Calculated properties

Crystal	Symmetry	System	Method	Remark	Result	lab value
CdSiN$_2$	I-42d, no. 122	(001) biaxial strain, ε = -2.4%	r²SCAN	-	strain energy 9.855 meV per atom; mean biaxial stress (tension positive) -5.747 GPa	-
CO$_2$	P4$_2$/mnm, no. 136	at 2 GPa	rVV10	-	wavenumber of the lowest-lying optical phonon at the Brillouin zone centre (negative if imaginary) 127.3 cm^-1	-
Ca$_6$MgCd$_3$Ga$_2$	I4mm, no. 107	-	r²SCAN	-	density of states within about 0.4 eV of the Fermi energy 0.551 states/eV per atom	-
PbGe3O8	Cmmm	on the lattice of SnGe3O8	LDA	-	calculated smallest direct gap 1.032 eV	-
beta-Ga2O3	C2/m	-0.8% uniaxial strain along [100]	PBE0	-	calculated energy band gap 4.83 eV	unstrained Ga2O3 (C2/m): band gap 4.8 eV (approximate)
ScPt$_5$P	P4/mmm, no. 123	-	r2SCAN+rVV10	-	formation energy from the elements -0.91 eV per atom	-
KNaS	P6$_3$/mmc, no. 194	-	GGA-PBEsol	-	single-crystal elastic constant C13 14.75 GPa; single-crystal elastic constant C33 16.86 GPa; single-crystal elastic constant C44 18.77 GPa; ν$_{VRH}$ 0.224; polycrystalline longitudinal sound velocity 4.447 km s⁻¹; aggregate shear-wave velocity V$_S$ 2.653 km s⁻¹	-
Cu2HgSnSe2Te2	Fmm2	-	optB88-vdW	-	Debye temperature from elastic wave velocities 174.3 K	-
chalcopyrite BeSiN$_2$	I-42d, no. 122	-	B1WC	-	calculated smallest direct gap 4.763 eV	-
fluorite-type BaBr$_2$	-	-	GGA-PBEsol	without LO-TO splitting	highest Γ-point phonon frequency 105 cm^-1	-
In$_6$PSb$_5$	C222, no. 21	[100]–[010] shear strain: +4.5%	Hartree-Fock	-	strain energy 9.830 meV per atom; tangential stress 1.968 GPa	-
SrLa$_2$Se$_2$F$_4$	I4/mmm, no. 139	-	GGA-PBEsol	-	single-crystal elastic constant C13 61.04 GPa; single-crystal elastic constant C33 124.0 GPa; single-crystal elastic constant C44 43.82 GPa; ν$_{VRH}$ 0.282; polycrystalline longitudinal sound velocity 4.908 km s⁻¹; aggregate shear-wave velocity V$_S$ 2.703 km s⁻¹	-
Ni3Sn	P63/mmc	+2.4% uniaxial strain along [1-100]	HSEsol+SOC	-	density of states within about 0.2 eV of the Fermi energy 0.321 states/eV per atom; strain energy 5.133 meV per atom; stress along the uniaxial loading direction (positive for tension) 5.532 GPa	-
Be$_2$Zn$_2$Te$_3$S	Cm, no. 8	-	HLE17	doubtful	m$_h$* (harmonic average over directions) 0.403 m0	-
GaAl$_3$N$_3$As	Cm, no. 8	at 6 GPa	r²SCAN	-	maximum distance from N to its first-shell neighbors 2.089 Å; relative volume change -3.954 %	-
LuSc$_2$InGaN$_5$	Imm2, no. 44	-	GGA-PBEsol	doubtful	average high-frequency dielectric constant 9.650; directionally averaged long-wavelength refractive index 3.107	-
PtPdAgAl	P4mm, no. 99	-	HSE06	-	calculated energy band gap 0.00 eV	-
CaLa$_2$Mg	P4/mmm, no. 123	-	GGA-PBEsol	-	density of states within about 0.2 eV of the Fermi energy 1.037 states/eV per atom; Fermi velocity averaged over the Fermi surface 2.681 10⁵ m/s; arithmetic mean of the Voigt and Reuss shear moduli 15.00 GPa; modulus of elasticity (Hill average) 38.05 GPa; single-crystal elastic constant C11 42.30 GPa; single-crystal elastic constant C12 23.53 GPa	-
V$_2$Zn$_5$Fe	C222, no. 21	using the V$_2$AlZn$_5$ cell parameters	LDA	doubtful	magnetization M 0.04 μB/atom	-
Sr$_2$Cd$_2$SiGe	P4mm, no. 99	-	GGA-PBEsol	doubtful	phonon resistivity ρ$_{ph}$ perpendicular to c at T = 300 K 52.54 μΩ-cm; c-axis resistivity due to electron-phonon scattering at 300 K 271.9 μΩ-cm; electron-phonon coupling strength λ 0.252; electron mean free path λ (300 K) 8.848 nm	-
LaAg$_3$In$_2$	Cmmm, no. 65	-	GGA-PBEsol	without LO-TO splitting	highest Γ-point phonon frequency 206 cm^-1	-
Mg$_2$HfZn$_6$	P6/mmm, no. 191	-	HSE06	-	density of states within about 0.2 eV of the Fermi energy 0.394 states/eV per atom	-
Ba$_3$SrGa$_4$Si$_4$	P-6m2, no. 187	uniaxial [0001] strain of -2.25%	LDA	-	density of states within about 0.4 eV of the Fermi energy 0.464 states/eV per atom; strain energy 3.172 meV per atom; stress along the uniaxial loading direction (positive for tension) -1.841 GPa	-
Mg$_2$V$_2$I$_3$Br$_5$	Cm, no. 8	-	PBEsol+DMFT	not the ground state	maximum dynamically screened moment of a d shell in the paramagnetic state 3.003 Bohr magnetons; instantaneous d-shell moment (maximum over sites) 3.090 Bohr magnetons	-
Ta2FeCoNi4	Cmmm	-	r²SCAN	-	mass density 12.12 g cm⁻³; mean nearest-neighbour (NN) spacing 2.534 Å; a-axis lattice constant 5.081 Å; cell length b 7.540 Å; unit-cell parameter c 5.088 Å; average nearest-neighbor distance around Co (CN = 12) 2.581 Å	-
Fe$_2$Ni$_2$Ga	R-3m, no. 166	-	SevenNet-0 (machine-learned potential)	-	arithmetic mean of the Voigt and Reuss shear moduli 39.55 GPa; modulus of elasticity (Hill average) 108.5 GPa; single-crystal elastic constant C11 230.1 GPa; single-crystal elastic constant C12 114.3 GPa; single-crystal elastic constant C13 84.42 GPa; single-crystal elastic constant C33 242.7 GPa	-
WMo$_2$	P-1, no. 2	(010) biaxial strain, ε = +3%	r²SCAN	without LO-TO splitting	highest Γ-point phonon frequency 255 cm^-1	-
Mg$_4$HgSe$_2$Te$_3$	Imm2, no. 44	-	r2SCAN+rVV10	-	calculated smallest direct gap 1.633 eV	-
Cu$_2$HgBrCl$_2$I	P1, no. 1	-	GFN1-xTB (tight binding)	-	volume 28.3 Å3/atom	-
VSi3C4	Cm	-	HSE06	-	formation energy from the elements -0.09 eV per atom	-
Zr$_2$S$_2$SeTe	P3m1, no. 156	(0001) biaxial strain, ε = +1.5%	r²SCAN	-	density of states within about 0.2 eV of the Fermi energy 0.223 states/eV per atom	-
Mn$_2$NiPt$_9$	P-3m1, no. 164	-	r²SCAN	-	volume 14.8 Å3/atom	-